r2SCAN+rVV10 with HSE06 band edges gives orthorhombic Si2N2O(100) with a tetragonal Ba2ZrO4(110) overlayer, coincidence cell 2 a valence band discontinuity ΔE_v (positive if higher in Ba2ZrO4) of 0.264 eV and a conduction band discontinuity ΔE_c (positive if higher in Ba2ZrO4) of -1.78 eV. r2SCAN+rVV10 gives monoclinic LaNbO4(22-1) deposited on InSe(0001) [P-6m2] a work of interfacial separation of 0.425 J/m², a minimum interfacial distance of 2.27 Å and an interfacial dipole energy of -0.270 eV. a dielectric-dependent hybrid+SOC predicts that the junction between SrTiO3 and K0.5Ag0.5NbO3, pseudomorphic on NdGaO3(001) has a valence band discontinuity ΔE_v (positive if higher in SrTiO3) of -0.437 eV, a calculated bandgap of SrTiO3 of 3.52 eV and a calculated bandgap of K0.5Ag0.5NbO3 of 2.43 eV. r2SCAN+rVV10 with HSE06 band edges gives tetragonal NiF2(100) with a cubic ZrO2(111) overlayer a valence band discontinuity ΔE_v (positive if higher in ZrO2) of 0.514 eV and a conduction band discontinuity ΔE_c (positive if higher in ZrO2) of -0.480 eV. r2SCAN predicts that Cd4OS3 [I-42m] has a volume of 22.7 Å³ per atom. r2SCAN+rVV10 gives hexagonal CuAlO2(10-10) deposited on rhombohedral Ba3As2O8(01-15) a work of interfacial separation of 1.12 J/m², a minimum interfacial distance of 1.93 Å and an interfacial dipole energy of 1.35 eV. r2SCAN+rVV10 predicts that fcc Au(111) deposited on tetragonal BaSe3(100) (remark: this method failed a lab check: work of separation) has a work of interfacial separation of 0.817 J/m². r2SCAN+rVV10 predicts that bcc Li(100) deposited on TiSi2(010) [Cmcm] has a minimum interfacial distance of 2.57 Å and a work function difference (Li minus TiSi2) of -2.32 eV.